{"formula": "In1 O3 Sc1", "sg": "R-3", "case": "Sc interstitial (Scᵢ)", "xc": "r2SCAN with HSE06 band edges", "remark": "further charges may be stable", "number of unpaired spins in charge state +1": 0.00}
{"formula": "anatase (TiO₂)", "case": "substitutional Mo impurity at the Ti site (MoTi)", "xc": "r2SCAN with HSE06 band edges", "remark": "further charges may be stable", "number of unpaired spins in charge state 0": 2}